Simulation summary

crystal  case  theory  remark  E<sub>seg</sub> at the most favorable segregation site, relative to a substitutional site in bulk Si (negative if bound) [eV]
Cu substituting for Si at the Σ13 (510)[001] symmetric tilt grain boundary in diamond-cubic Si  in charge state 0, with 1.51 nm² of boundary area per solute atom  PBEsol  not checked against measurements  -0.76